Simulation summary

At the HSE06+D3 level, GeSe2 (P-3m1) shows a computed electronic band gap of 0.31 eV. When GeSe2 (amorphous) is measured, the optical gap is 2.1 eV (298 K). At the TASK level, tetragonal Cd₃MgSe₄ (I4̄2m, no. 121) shows a computed electronic band gap of 2.64 eV. According to HSE06 hybrid DFT, tetragonal Mo₂O₅ (I4̄, no. 82) has a computed electronic band gap of 0.00 eV. At the DD-r²SCANH with spin-orbit coupling level, CdIn2Se2S2 (P-42m) shows a computed electronic band gap of 2.21 eV. As measured, CdIn2Se2S2 (phase not stated) has a band gap of 1.95 eV (298 K). At the r2SCAN meta-GGA level, rhombohedral Mo₆Nb (R3̄m, no. 166) shows a computed electronic band gap of 0.00 eV. According to r2SCAN meta-GGA, hexagonal LuPPt (P6̄m2, no. 187) has a computed electronic band gap of 0.00 eV. According to HSE06 hybrid DFT, KAsO3 (P-1) has a computed electronic band gap of 5.37 eV. According to r2SCAN meta-GGA, tetragonal AuBaSn₃ (I4mm, no. 107) has a computed electronic band gap of 0.00 eV. At the r2SCAN meta-GGA level, stannite Cu2MnSnS4 (I-42m) shows a computed electronic band gap of 0.50 eV. Experiment gives Cu2MnSnS4 (I-42m) a band gap of 1.59 eV (stannite, direct). According to HSE06 hybrid DFT, wurtzite BrLi has a computed electronic band gap of 6.15 eV. In experiments on BrLi (NaCl structure, Fm-3m), the band gap is 7.6 eV. At the HSE06 hybrid DFT level, tetragonal MnSe₄SnTl₂ (I4̄2m, no. 121) shows a computed electronic band gap of 1.04 eV. At the HSE06 hybrid DFT level, trigonal Mn₄Nb₂O₉ (P3̄c1, no. 165) shows a computed electronic band gap of 3.42 eV. According to HSE06 hybrid DFT, monoclinic As₂S₂Se (P2₁/c, no. 14) has a computed electronic band gap of 1.79 eV. Measurements on As2S2Se (amorphous) find an optical gap of 1.79 eV (298 K, glass; edge at 15% transmission, 0.178 cm thick (absorption about 8 cm-1), optical transmission). According to r2SCAN meta-GGA, orthorhombic Ge₆TiW₂ (C222, no. 21) has a computed electronic band gap of 0.00 eV. According to HSE06 hybrid DFT, LaAgTe2 (P3m1) has a computed electronic band gap of 1.95 eV. At the HSE06 hybrid DFT level, huntite-type B₄Ga₃O₁₂Y shows a computed electronic band gap of 6.77 eV.